DFT results

With PBEsol, we obtain for Mg2SSe (#69) a formation energy of -1.37 eV/atom.

With HSE06, we obtain for In4Al3NAs6 (#160) (fixed Ga4Al3NAs6 cell) a calculated band-gap energy of 0.00 eV.

With WC, we obtain for FeSi (Pm-3m) (remark: doubtful: it includes the strain energy of another functional's geometry) a total-energy difference E − E_P213 of 14.92 meV/atom.

With rVV10, we obtain for Sb3S2 (#139) a calculated band-gap energy of 0.00 eV.

With PBEsol, we obtain for HgPbZn2S3Se (#8) (fixed CdHgZn2S3Se cell) (remark: doubtful: the gap is so narrow that the bands may be inverted) a conduction-band effective mass of 0.20 m₀.

Calculations on MnGeTe4 (#12) with HSE06 yield a total magnetic moment per atom of 0.45 μ_B/atom.

With r²SCAN, we obtain for CdSbO2Cl (#12) a calculated band-gap energy of 2.29 eV.

Calculations on GaAl4BSb6 (#156) with PBEsol yield a stiffness matrix element C44 of 27.37 GPa, a Poisson's ratio (Voigt–Reuss–Hill average) of 0.274, an empirically predicted hardness HV of 4.583 GPa, a polycrystalline longitudinal sound velocity of 4.578 km/s, a transverse sound velocity vt of the polycrystalline aggregate of 2.554 km/s and a θD from the mean sound velocity of 281.0 K.